Computed values

Formula  Symmetry  Functional  Result
Ti2GaC  R-3m  r2SCAN meta-GGA  worst-axis ρ0λ 41.5 ×10⁻¹⁶ Ω m²
ZrNbAu  P4/nmm  r2SCAN meta-GGA  worst-axis ρ0λ 16.7 ×10⁻¹⁶ Ω m²
ScMg5Cu6  Cmmm  r2SCAN meta-GGA  worst-axis ρ0λ 15.6 ×10⁻¹⁶ Ω m²
La4SnBiN  Cmcm  r2SCAN+rVV10  worst-axis ρ0λ 72.1 ×10⁻¹⁶ Ω m²; degree of spin polarization of the current 10 %
Ca3Mg3Ga8  Immm  r2SCAN meta-GGA  worst-axis ρ0λ 36.4 ×10⁻¹⁶ Ω m²
Y₆Fe₂Bi  Immm, No. 71  r2SCAN meta-GGA  worst-axis ρ0λ 79.9 ×10⁻¹⁶ Ω m²; degree of spin polarization of the current -4 %
Mn₃Pd₄Cu  Fmmm, No. 69  r2SCAN meta-GGA  worst-axis ρ0λ 23.3 ×10⁻¹⁶ Ω m²
La2Rh3PdP4  P-4m2  r2SCAN meta-GGA  worst-axis ρ0λ 47.7 ×10⁻¹⁶ Ω m²; degree of spin polarization of the current 7 %
Sc4ZnGa  P21/m  r2SCAN meta-GGA  worst-axis ρ0λ 32.5 ×10⁻¹⁶ Ω m²
HfNb₃Co₈  P3m1, No. 156  r2SCAN meta-GGA  worst-axis ρ0λ 20.9 ×10⁻¹⁶ Ω m²; degree of spin polarization of the current 13 %
MgMn₂Pd₃  P2/m, No. 10  r2SCAN meta-GGA  worst-axis ρ0λ 38.3 ×10⁻¹⁶ Ω m²
FeCo2Pt6  C2/m  r2SCAN meta-GGA  worst-axis ρ0λ 15.9 ×10⁻¹⁶ Ω m²; degree of spin polarization of the current 47 %